DFT results

| formula | symmetry | case | functional | remark | result |
|---|---|---|---|---|---|
| β-HfMo2O8 | C2/c | +2% biaxial strain in the (001) plane, other dimensions held | HSE06 hybrid DFT | - | calculated lowest direct bandgap 4.492 eV; energy relative to the unstrained structure 7.999 meV per atom; direction-averaged in-plane stress σip (positive for tension) 4.708 GPa |
| monoclinic Ga2In3Sc3N8 | P2/m | (010) biaxial strain, ε = +1.2% | DFT (PBEsol) | - | lowest optical phonon frequency at Γ (imaginary shown as negative) -31.81 cm⁻¹; mean high-frequency relative permittivity 9.774; direction-averaged n(0) 3.126 |
| orthorhombic ScGeNO2 | Imma | - | DFT (PBEsol) | - | lowest optical phonon frequency at Γ (imaginary shown as negative) -228.6 cm⁻¹ |
| tetragonal PbO2 | I4_1/amd | - | HSE06 hybrid DFT | - | energy difference ΔE with respect to the Pnnm phase 55.30 meV per atom |
| monoclinic CoFe2Si | C2/m | - | r2SCAN+rVV10 | - | DOS near EF (about ±0.4 eV) 0.723 states/eV per atom; electron spin polarization in an energy window around EF -38.38 %; highest spin moment of any atom 2.586 Bohr magnetons |
| monoclinic In2Ag2Se3Te | C2 | - | MS2 | doubtful: it includes the strain energy of another functional's geometry | formation energy from the elements -0.33 eV atom⁻¹ |
| tetragonal PtSrTe | I4_1md | fixed BaPtTe cell | DFT (PBEsol) | without LO-TO splitting | maximum zone-center phonon frequency (no LO-TO splitting) 160 cm⁻¹ |
| trigonal GaIn5P5As | P3m1 | - | DFT (PBEsol) | - | elastic stiffness coefficient c44 28.94 GPa; Poisson's ratio from the Hill-averaged bulk and shear moduli 0.288; empirical-model Hv 4.960 GPa; longitudinal wave speed cL in a polycrystal 4.773 km/s; transverse sound velocity vt of the polycrystalline aggregate 2.603 km/s; Debye temperature from elastic constants 295.9 K |